First-principles data

We ran rev-vdW-DF2 on substitutional Rh on a top-layer Si site of the Ru/Si-terminated CsCl-structure RuSi(110) surface and found that its h_Rh above the clean-surface top atomic plane is 0.13 Å, its off-center displacement of Rh is 0.13 Å, its distance from the rhodium atom to its nearest silicon neighbor is 2.63 Å, its distance from the rhodium atom to its nearest ruthenium neighbor is 2.67 Å, its net charge on rhodium (Bader partitioning) is -0.23 e and its greatest distance moved by a host atom is 0.31 Å. When Rh_Si in PtSi(011) (Si-terminated, top-plane site) (lattice parameters b < a < c, Rh moves off the lattice site on relaxation) is calculated with rev-vdW-DF2, the h_Rh above the clean-surface top atomic plane is -1.95 Å, the off-center displacement of Rh is 1.95 Å, the distance from the rhodium atom to its nearest silicon neighbor is 2.23 Å, the distance from the rhodium atom to its nearest platinum neighbor is 2.64 Å, the net charge on rhodium (Bader partitioning) is -0.83 e and the greatest distance moved by a host atom is 1.02 Å.